Computed values

compound  space group  case  measured  theory  calculated bandgap [eV]
Mg2TaN3  Cmc21  -  -  TPSS  3.16
trigonal lithium hexafluorotitanate (Li2TiF6)  P-31m  +3.38% shear strain between [0001] and [1-100]  -  HSE06 hybrid DFT  6.87
orthorhombic ZnMgO2  Pmn2_1  -  Mg0.5Zn0.5O (alloy): band gap 4.5 eV (film, metastable solid solution)  DD-r2SCANH  4.73
ZrPtSi  Pnma  -  -  HSE03  0.00